Computed values

compound	symmetry	functional	remark	result
BaCo2Sn2O7	C2/m	r2SCAN+U	-	n(Sn 5p) per atom summed over filled states 0.9; occupied Sn 5p band center relative to the valence band maximum -4.76 eV; n(O 2p) per atom summed over filled states 5.2; occupied O 2p band center relative to the valence band maximum -2.94 eV
Cl6GeK2Sr	R3	r2SCAN+rVV10 shifted to the HSE06 gap	-	E_onset (direct absorption, α = 1/μm) 4.95 eV; calculated absorption onset relative to the band gap 0.02 eV; E_onset (direct absorption, α = 10/μm) 5.02 eV; α_direct at λ = 589 nm 0.00 per μm; theoretical maximum power conversion efficiency of a 0.5 μm thick solar cell from direct absorption 0.0 %
AlNi12Ti2V	P-6m2	r²SCAN	-	V/N 11.1 Å3/atom
NpO6Tl5	C2/m	r2SCAN shifted to the HSE06 gap	-	calculated absorption onset relative to the band gap 0.49 eV; E_onset (direct absorption, α = 10/μm) 3.58 eV; α_direct at λ = 589 nm 0.0094 per μm; theoretical maximum power conversion efficiency of a 0.5 μm thick solar cell from direct absorption 8.2 %
CuO8P2Te	P21/m	r²SCAN	-	crystallographic density Dx 4.17 g/cm³
In4Mg5Zn2	Pbam	r²SCAN	-	reflectance at 450 nm 83 %; reflectance at 550 nm 80 %; reflectance at 633 nm 85 %; reflectance at 650 nm 86 %
Hf2Co3Zn	R-3m	r²SCAN	-	magnitude of the Hf spin magnetic moment with spin-orbit coupling 0.26 Bohr magnetons; magnitude of the Co spin magnetic moment with spin-orbit coupling 1.52 Bohr magnetons; net spin magnetic moment including spin–orbit interaction 3.35 μB per formula unit
PuRb2ScSe4	P2/m	r2SCAN+rVV10	-	average Bader charge of Rb 0.78 e; average Bader charge of Sc 1.83 e; average Bader charge of Pu 1.73 e; average Bader charge of Se -1.28 e
C8H18Cu2I2N2	P21/c	HSE	-	calculated smallest direct gap 4.12 eV; calculated band gap in the presence of spin-orbit coupling 4.02 eV; calculated direct band gap with SOC 4.08 eV
As3BiPd4	Imm2	r²SCAN	-	Bader volume averaged over Pd sites 17.2 Å^3; Bader volume averaged over Bi sites 24.4 Å^3; Bader volume averaged over As sites 18.2 Å^3
Yb4As2O	I4/mmm	r²SCAN	-	Drude plasma frequency 0.76 eV; rms band velocity at the Fermi level 1.94 ×10⁵ m/s; ρλ 184 ×10⁻¹⁶ Ω m²; ħω_p,min 0.50 eV; max. plasma freq. 0.86 eV; ρλ product along the best axis 150 ×10⁻¹⁶ Ω m²
Mn5SnO8	C2	r2SCAN+U	-	Bader volume averaged over Mn sites 9.4 Å^3; Bader volume averaged over Sn sites 13.5 Å^3; Bader volume averaged over O sites 13.2 Å^3
Rb3Y3NpTe8	R-3m	r2SCAN+rVV10	-	magnetic moment 0.20 μB per atom
Hf5Sc2Zr4	C2/m	r²SCAN	-	Bader volume averaged over Sc sites 13.6 Å^3; Bader volume averaged over Hf sites 26.0 Å^3; Bader volume averaged over Zr sites 24.0 Å^3
Ca2PPd3	R-3m	r²SCAN	-	Ca 3d PDOS at EF (states/eV/Ca atom) 0.42; Pd 4d PDOS at EF (states/eV/Pd atom) 0.18; P 3p PDOS at EF (states/eV/P atom) 0.27
Au3Ge2Sb2	P-1	r²SCAN	-	density of states at the Fermi energy 0.39 per eV per atom
delta-NW	P-6m2	r²SCAN	-	elastic constant C11 679 GPa; elastic constant C12 205 GPa; elastic constant C13 284 GPa; elastic constant C33 725 GPa; elastic constant C44 122 GPa
F6GaKZn	Imma	r²SCAN	-	Bader volume averaged over K sites 24.2 Å^3; Bader volume averaged over Zn sites 8.5 Å^3; Bader volume averaged over Ga sites 6.3 Å^3; Bader volume averaged over F sites 15.2 Å^3
Sc2Ir3Si4	Cmce	r²SCAN	-	n(Sc 3d) per atom summed over filled states 1.9; occupied Sc 3d band center relative to the Fermi level -2.45 eV; n(Ir 5d) per atom summed over filled states 8.1; occupied Ir 5d band center relative to the Fermi level -3.74 eV; n(Si 3p) per atom summed over filled states 2.9; occupied Si 3p band center relative to the Fermi level -4.39 eV
CaTiPt2Ga2	P-3m1	r²SCAN	-	D(EF) with spin-orbit interaction 0.54 per eV per atom
MnV8	I4/mmm	r²SCAN	-	average interband dielectric loss factor ε″ over the 800–2500 nm band 30
CrS4V	P-6m2	r2SCAN+rVV10	-	Bader volume averaged over Cr sites 8.9 Å^3; Bader volume averaged over V sites 8.7 Å^3; Bader volume averaged over S sites 21.7 Å^3
Ba2SiZn	Amm2	r²SCAN	-	density of states at the Fermi energy 0.30 per eV per atom
Bi2F4S	P42/mnm	r²SCAN	-	V/N 14.8 Å3/atom
LiPuSe3Sr	P21/m	r2SCAN+rVV10	-	energy above the convex hull 49 meV per atom; cohesion energy 4.47 eV/atom; crystallographic density Dx 5.97 g/cm³; spin-orbit-corrected formation energy per atom -1.895 eV/atom
AuTiV	P4/nmm	r²SCAN	-	mean atomic spin moment of vanadium including its induced spin density 1.84 Bohr magnetons
O2RbTb	R-3m	HSE	4f levels left out	calculated smallest direct gap 5.21 eV
AgI3Pb	Cmc21	r2SCAN+rVV10	-	calculated smallest direct gap 2.65 eV; calculated band gap in the presence of spin-orbit coupling 1.77 eV
Bi2CSbSc5	P4/mmm	r²SCAN	-	shear modulus 43.1 GPa; elastic modulus (E) 109 GPa; negative ratio of transverse to axial strain 0.26; crystallographic density Dx 6.28 g/cm³; bulk modulus −V(∂P/∂V) 75.6 GPa; universal anisotropic index 1.0
Co2MgMn2O8	Imm2	r2SCAN+U	-	shear modulus 73.6 GPa; elastic modulus (E) 191 GPa; negative ratio of transverse to axial strain 0.30; crystallographic density Dx 4.77 g/cm³; bulk modulus −V(∂P/∂V) 160 GPa; universal anisotropic index 0.32
CaCu2Ga5	Immm	r²SCAN	-	elastic constant C44 39.9 GPa; elastic constant C55 32.0 GPa; elastic constant C66 46.8 GPa
Cr2Pd6Pt	Fmmm	r²SCAN	-	magnitude of the Cr spin magnetic moment with spin-orbit coupling 3.18 Bohr magnetons